With r2SCAN with HSE06 band edges, we obtain for a tantalum-on-aluminum substitution (TaAl) in ordered AlSb0.125As0.875 in F-43m (an ordered alloy, on the 16e site with 4 As neighbours at a mean 2.48 Å, in the growth that favours it most, with chemical potentials relative to the elements of -0.38 eV for Ta and -0.37 eV for Al) (remark: the defect may not keep this charge in a larger cell; not checked against measurements) an E_f(q = -1, E_F = E_VBM) of 4.69 eV.
With harmonic transition-state theory on RPBE//rev-vdW-DF2, we obtain for the reaction Ni(iPr-amd)* + H* → Ni* + HiPr-amd* on Al-terminated Ni2Al3(10-11) (HiPr-amd: N,N'-diisopropylacetamidine, iPr-amd: N,N'-diisopropylacetamidinate) a log10 of the forward rate constant in site⁻¹ s⁻¹ at 200 °C and unit coverages of -5.9, a log10 of the forward rate constant in site⁻¹ s⁻¹ at 300 °C and unit coverages of -2.6, a log10 of the forward rate constant in site⁻¹ s⁻¹ at 400 °C and unit coverages of -0.3 and a log10(k_rev/s⁻¹) at 300 °C, per site at unit coverages of 4.9.
Calculations on tetragonal SrTiO3(001) with SrO termination, initially bare, after exchange of 0.8 O/nm², each for 2 Br (1.21 nm² cell) with r2SCAN+rVV10 yield a pre-modification mean Bader charge of surface Sr that becomes bonded to 1 added Br of 1.61 e, a mean net atomic charge (Bader) after modification, surface Sr with 1 added Br neighbors of 1.61 e, a mean Sr–O back-bond length before modification, for back bonds that stay intact, surface Sr bonded to 1 of the added Br of 2.667 Å and a ⟨d(Sr–O)⟩ of the intact back bonds after modification for surface Sr bonded to 1 of the added Br atoms of 2.713 Å.
Calculations on a chromium-on-carbon substitution (CrC) in 3C-carborundum in F-43m (charge +2, 2 unpaired electrons, Cr relaxed off the site, like an interstitial beside a vacancy, no free-carrier scattering) with r2SCAN + T-matrix and Boltzmann transport (remark: this method missed its lab check on dopants that give free carriers; the defect's scattering is probably a little low; leaves out scattering by the defect's spin or reorientation; may not be converged in the phonon mesh; rough, as a distortion around the defect is nearly unstable; the force constants are rough) yield a n_defect for a 10% reduction in κ_L at room temperature of 1.7e+18 cm^-3 and a n_defect for a 50% reduction in κ_L at room temperature of 2.5e+19 cm^-3.
With HSE06 on r2SCAN geometries, we obtain for an O atom (neighbours Zn at 1.97 Å (which has 5 O), Zn at 2.03 Å (4 O), Zn at 2.04 Å (4 O), Zn at 2.06 Å (4 O), Zn at 2.50 Å (5 O); 2.85 Å from the defect) at an O vacancy holding one H (charge -1; as H on metal; the missing O was bonded to 4 Zn; nearest metals Zn at 1.7 Å, Zn at 1.8 Å, Zn at 2.3 Å, Zn at 3.2 Å and Zn at 3.4 Å) in amorphous In-Zn-O with In:Zn = 1:2 (remark: such values missed their lab check; a learned potential made the glass; it may ionize in a larger cell; metals trap two of the electrons, and in HSE06 such forms are almost never as stable as charge +1; includes a lasting rearrangement of the glass) a C_Q (e²qQ/h) of ¹⁷O of -2.32 MHz and a η (EFG) of 0.26.
With HISS, we obtain for V_O + H near the interface of o-HfO2(100) on amorphous SiO2 (0.7 Å into the orthorhombic HfO2 from interface 1) (remark: one site in one model; the defect moves or rebonds away from this site; the passivant doesn't stay bonded at the defect; its depth differs with its charge; not checked against measurements) an energy of the passivation reaction with H2 molecules (negative if exothermic), Fermi energy at mid-gap of o-phase HfO2 of -0.58 eV.
With ωB97M-V//ωB97X-D3(BJ), we obtain for gaseous SePhCl (name: chloro(phenyl)selenium) (remark: not checked against measurements) a vertical IP of 8.65 eV, an ionization energy (adiabatic) of 8.18 eV, an electron affinity at the fixed neutral geometry of 0.46 eV and an adiabatic electron affinity of 1.70 eV.
Calculations on the 1st TS of Sc-N scission in ScN wet etching (etchant HF, water solvent, cluster model Sc(OH)F(H2O)-NHSc(OH)2(H2O)) (3 further explicit waters, etchant at 1 mol/L, a path on which the metal first binds the new group; at this point: Sc-F forms) with B3LYP-D4/C-PCM yield a d(Sc–N) for the bond to the leaving group of 2.207 Å, a magnitude of the unstable-mode frequency of 127 cm^-1, a length of the forming Sc–F bond of 2.762 Å and a ∠(incoming group···central atom–leaving group) of 77 deg.
Calculations on the reaction N-Zr(C5H5)(NH2)2* + NH3 → N-Zr(NH2)3* + CpH (co-reactant's ligand exchange; following N-H* + ZrCp(NMe2)3 → N-Zr(C5H5)(NMe2)2* + HNMe2 and then N-Zr(C5H5)(NMe2)2* + NH3 → N-Zr(C5H5)(NH2)(NMe2)* + HNMe2 and then N-Zr(C5H5)(NH2)(NMe2)* + NH3 → N-Zr(C5H5)(NH2)2* + HNMe2; the grafted Zr is bonded to one NH of the surface) on NH2/NH-terminated β-Si3N4(0001) (6.0 and 6.0 nm⁻², respectively) (1.50 nm² cell) with rev-vdW-DF2//r2SCAN+rVV10 (remark: not checked against measurements) yield an energy of adsorption of the unreacted species (exothermic taken as negative) of -0.66 eV, an overall reaction energy ΔE (isolated reactants → isolated products) of 1.09 eV, a reaction energy from separated reactants to separated products at the most favorable site found of 1.01 eV, an energy of the adsorbed products relative to the separated reactants, prior to desorption of 0.82 eV and a ΔE for desorption of the volatile product of 0.27 eV.
With DD-PBE0 on HSE06 geometries, we obtain for Zn on In's site next to Zr on In's site in bixbyite In2O3 in Ia-3 (charge +1, spin 1/2, on the In site with 6 O at a mean 2.19 Å and the In site with 6 O at a mean 2.19 Å, about C1 symmetry, nucleus: Zr with 6 O at 2.06 to 2.19 Å, part of the defect, 6.17 Å from the atom with the most spin) (remark: the isotropic part is numerically unsure by about 3 MHz; the isotropic part lacks core polarization) a ⁹¹Zr isotropic hyperfine coupling constant of 0.09 MHz.
Calculations on one impact of a neutral 50 eV Ar atom on isolated graphene monolayer (incident along the normal, on a line that passes 0.76 Å from C at the top and 0.86 Å from C at the top, slab at 0 K, depths below the host's highest atom, negative above it) with r2SCAN molecular dynamics (remark: one trajectory, not a mean) yield a nearest-neighbor distance of the projectile at t = 0.8 fs of 3.41 Å, a nearest-neighbor distance of the projectile at t = 5 fs of 2.78 Å, a nearest-neighbor distance of the projectile at t = 9.2 fs of 2.17 Å, a nearest-neighbor distance of the projectile at t = 13.7 fs of 1.66 Å, a nearest-neighbor distance of the projectile at t = 18 fs of 1.43 Å and a nearest-neighbor distance of the projectile at t = 19.3 fs of 1.42 Å.
Calculations on polar o-Hf0.5Zr0.5O2 co-doped on the cation sublattice with Sc (12.5%) and W (6.25%) (stress-free, one quasi-random Hf13Zr13Sc4W2O64 cell, single domain, axis 1 the long one and 3 along the polarization as counted from fluorite) with r2SCAN+rVV10 (remark: not checked against measurements) yield a d33 of -2.6 pm/V, a d31 of -5.2 pm/V, a d32 of -2.5 pm/V, a d15 of -4.9 pm/V, a d24 of 7.0 pm/V and an effective thin-film piezoelectric constant d33,f, clamped in plane, along c of -4.71 pm/V.
With HSE06 on r2SCAN geometries, we obtain for an In atom (bonded to 7 O; 3.92 Å from the defect) at interstitial H (charge -1; as a hydroxyl; nearest metals In at 2.4 Å, Zn at 2.4 Å, In at 2.5 Å, Ga at 2.6 Å and In at 3.1 Å) in amorphous InGaZnO_x (In/Ga/Zn molar ratio 3/2/1) (remark: such values missed their lab check, which had only other elements; a learned potential made the glass; metals trap two of the electrons, and in HSE06 such forms are almost never as stable as charge +1) a ¹¹⁵In quadrupole coupling C_Q (eQV_zz/h) of 177 MHz.
With HSE06+rVV10 on r2SCAN+rVV10 geometries, we obtain for single Sr atom on freestanding 1T-ZrS2 monolayer with one S vacancy in the top S layer (where it lands from above, in a periodic sheet of 47 atoms) (remark: the spin state depends on the k-mesh) an absolute HOMO level on the vacuum scale, atom side of -4.32 eV and an absolute LUMO level on the vacuum scale, atom side of -4.02 eV.
Calculations on a sulfur–silicon defect pair (SN–SiAl) in wurtzite aluminium nitride in P63mc (charge +1, spin 1/2, about Cs symmetry, nucleus: S with 3 Al at 2.23 to 2.27 Å and 1 Si at 2.30 Å, part of the defect, 2.3 Å from the atom with the most spin) with r2SCAN on HSE06 geometries yield a ³³S quadrupolar coupling constant C_Q of -4.29 MHz and a spin density integrated over the atom's Voronoi cell of 0.005 electrons.
Calculations on a tungsten–zinc defect pair (WIn–ZnGa) in indium gallium zinc oxide in P2/m (with its cations ordered, on the In site with 6 O neighbours at a mean 2.19 Å, net spin 1 μB at charge +1 and 2 μB at charge 0, in a metastable form at charge +1) with HISS (remark: such values missed their lab check) yield a luminescence band width at 0 K for capture of a hole by the defect with charge 0 of 0.51 eV.
With r2SCAN, we obtain for W at the coincidence interface of Ir(111) with TiN(001) (one solute atom per 1.02 nm², matched at 16:11 surface cells, rotated by 4.3°, TiN strained by 3.6% and 0.3%) (remark: this method missed its lab check; an idealized interface, with no sites tried inside the TiN) a change in Griffith work of interfacial separation per solute atom (Rice-Wang, negative if embrittling), solute on the TiN fracture surface of 6.48 eV and a change in interfacial work of separation ΔW_sep per area, solute on the TiN side after fracture of 1.01 J/m^2.
Calculations on a Ga DB backed by three As atoms near the GaAs(110)/HfO2 interface (1.0 Å into the GaAs from interface 2, the lower (110) face of GaAs against HfO2, total charge 0, reaction: Ga• + H2O → Ga-OH + H) with r2SCAN (remark: one path at one site in one model; the released atom ends up bonded, not free; not checked against measurements) yield a transition-state energy, E_TS, with the bare neutral dangling bond and H2O in the gas phase as the energy zero of 0.35 eV and a relative energy of the final state (zero: separated neutral dangling bond and H2O gas molecule) of -0.52 eV.
Calculations on a cerium-on-aluminum substitution (CeAl) in ordered In0.5Al0.5P in P-4m2 (with the pure elements as reservoirs) with r2SCAN with HSE06 band edges (remark: not checked against measurements) yield a defect formation enthalpy with the Fermi energy at midgap of 0.08 eV and a stable charge state q at midgap E_F of 0.00 e.
With LAK on r2SCAN geometries, we obtain for an O atom (bonded to 4 Ga; 2.64 Å from the defect) at interstitial H (charge -1; as H on metal; nearest metals Ga at 1.6 Å, Ga at 1.9 Å, Ga at 2.9 Å, Ga at 3.0 Å and Ga at 3.4 Å) in amorphous Ga2O3 (a-Ga2O3) (remark: such values missed their lab check; a learned potential made the glass; usually not the lowest form at this charge; includes a lasting rearrangement of the glass; the sign means little, as η is near 1) a C_Q (e²qQ/h) of ¹⁷O of 1.79 MHz.
With PBEsol, we obtain for the band of the symmetric Si-C stretch of CH3 bonded to Si (one mode per cell) at the reacting site after the step SiMe3(NMe2) → SiMe3* + NMe2* on clean Ge(100)-p(2×2) with buckled dimers (1.3 nm² cell) (remark: not checked against measurements; the product may have lower forms; rough, from few k-points) a total in-plane IR intensity per cell (both components added) of 17 km/mol.
With r2SCAN+rVV10, we obtain for a gain peak (mostly the antisymmetric deformation of CH3 bonded to Si) in the infrared difference spectrum (after less before, reacting groups only, field normal to the surface, 20 cm-1 line width) of the step SiMe3(NMe2) → SiMe3* + NMe2* on Mo(110), with half a layer of O in threefold hollows (2×1) (1.1 nm² cell) (remark: such values missed their lab check in r2SCAN+rVV10; the product may have lower forms) a vibrational frequency in the harmonic approximation of 1448 cm^-1.
Calculations on Cl migration by the interstitial mechanism in ZrSi2 in Cmcm (at rest Cl takes a site of Si and pushes that atom out, in the fastest direction, along [100], under 1 bar of Cl2, as if the solution stayed dilute and no compound formed) with RPBE + harmonic transition-state theory on rescaled r2SCAN geometries and vibrations (remark: not checked against measurements; one saddle of the network is mostly a move of host atoms, with an assumed prefactor; reaching this path from the most stable site may cost more) yield a log10 permeability in atoms/(m·s) at 100 °C of -53.2, a log10 permeability in atoms/(m·s) at 400 °C of -21.7 and a log10 permeability in atoms/(m·s) at 800 °C of -7.0.
Calculations on CH3CH2I adsorbed on Rh(111) precovered with 1.9 (MeCp) per nm² (1.57 nm² cell) with RPBE//rev-vdW-DF2 (remark: the same calculation in rev-vdW-DF2 missed its lab check on clean surfaces) yield an adsorption energy E_ads (negative = bound) of 0.14 eV.
Calculations on gaseous ZrF4(NH3) (name: amminetetrafluorozirconium) with CCSD(T)//ωB97X-D3(BJ) (remark: not checked against measurements; the ion is at best metastable; a dipole-bound anion wouldn't show in this basis) yield an adiabatic electron affinity of -0.09 eV.
With r2SCAN, we obtain for an O atom (bonded to 4 In; 3.41 Å from the defect) at an O vacancy holding one H (charge -1; as H on metal; the missing O was bonded to 4 In; nearest metals In at 2.1 Å, In at 2.1 Å, In at 2.5 Å, In at 2.6 Å and In at 2.8 Å) in amorphous In-Ga-Zn oxide (In:Ga:Zn = 3:1:1) (remark: such values missed their lab check; a learned potential made the glass; it may ionize in a larger cell; metals trap two of the electrons, and in HSE06 such forms are almost never as stable as charge +1) a C_Q (e²qQ/h) of ¹⁷O of -2.45 MHz and a η (EFG) of 0.13.
With LAK on r2SCAN geometries, we obtain for an O atom (bonded to 1 In, 1 Ga and 2 Zn; 3.59 Å from the defect) at an O vacancy (charge 0; the missing O was bonded to 1 In and 2 Ga; nearest metals Ga at 1.1 Å, Ga at 1.7 Å, In at 2.6 Å, In at 3.0 Å and Zn at 3.3 Å) in amorphous InGaZnO_x (In/Ga/Zn molar ratio 2/1/1) (remark: such values missed their lab check; a learned potential made the glass) a C_Q (e²qQ/h) of ¹⁷O of 3.50 MHz.
With RPBE//rev-vdW-DF2, we obtain for the reaction Cu(P(CH3)3)(acac)* → Cu(P(CH3)3)* + acac* on Al-terminated θ-CuAl2(001) precovered with 10.9 Al per nm² (1.83 nm² cell, acac: acetylacetonate) (remark: the surface itself rearranges; the layer rearranges into a higher form than its reference, and a lower one may exist; the saddle has no imaginary mode on a rigid slab; an earlier saddle may be higher) an E_TS − E(separately adsorbed products) of 1.43 eV.
With HSE06 ΔSCF on r2SCAN+rVV10 geometries, we obtain for a C atom (in a molecule with no bond to the surface; bonded to 2 H, N and C; one of 8 alike) of intact adsorbed Hf(NEt2)4 on α-cristobalite SiO2(101) with OSiMe3 and OH coverages of 2.4 and 2.4 nm⁻² (coverage 0.61 per nm²) (remark: not checked against measurements; one of several forms of this termination) a core-level C 1s binding-energy shift (relative to C bonded to 2 H, N and C in gaseous Hf(NEt2)4, a mean over 8 such atoms) of -0.67 eV.
With PBEsol on r2SCAN geometries, we obtain for interstitially incorporated Co in amorphous Ta2O5 (charge +2, mean over cells) (remark: not checked against measurements; a learned potential made the glass) an overall barrier to travel 10 Å from the most stable position of 1.34 eV.
With r2SCAN, we obtain for an O atom (bonded to 2 In and 2 Ga; to 1 In and 2 Ga without the defect; 3.03 Å from the defect) at interstitial H (charge -1; as H on metal; nearest metals Ga at 1.5 Å, In at 2.3 Å, Ga at 2.3 Å, Ga at 3.5 Å and Ga at 3.5 Å) in amorphous In-Ga-O with In:Ga = 1:5 (remark: not checked against measurements; a learned potential made the glass; usually not the lowest form at this charge; includes a lasting rearrangement of the glass; without the cell's charged background, about 0.2 eV higher per unit of positive charge; with the core hole its sign may differ) an initial-state chemical shift of the O 1s binding energy from its mean in the defect-free film of -0.25 eV and a change in the atom's initial-state O 1s binding energy on introducing the defect of 0.16 eV.
Calculations on a boron-on-beryllium substitution (BBe) in wurtzite beryllium monoxide (charge -3, atom: O with 1 B at 1.38 Å and 2 Be at 1.53 to 1.57 Å, 1.4 Å from the defect) with r2SCAN ΔSCF (remark: such values missed their lab check) yield an O 1s XPS chemical shift relative to the defect-free host of -2.75 eV, an initial-state component of the oxygen 1s XPS chemical shift, referenced to the defect-free host of -2.54 eV and a ΔE_B(O 1s) due to final-state effects (vs. the pristine host) of -0.21 eV.